formula & case & method & remark & Pt 4f7/2 core-level binding energy (CLBE, Fermi-level reference, aligned to one measured peak) [eV] & Pt 4f7/2 CLS relative to the substrate component [eV] & Pt 4f7/2 BE shift from the substrate line (initial-state part only) [eV] & final-state contribution to the Pt 4f7/2 core-level shift relative to the substrate peak [eV] \\
\hline
uncovered (111) face of platinum & surface Pt atom (bonded to 9 Pt, and to Al of the adsorbate; 0.1 Å above the adsorbate-free surface's top heavy atom; one of 2 alike) beside the adsorbed product of the step AlMe2(OiPr) → AlMe(OiPr)* + Me*, coverage 0.94 × 10¹⁴ cm⁻² & r²SCAN ΔSCF on r²SCAN+rVV10 geometries & its lab check passed, but had no case like this; the program warned about the relaxation's electronic state; the product may have lower forms & 71.09 & 0.02 & -0.33 & 0.35 \\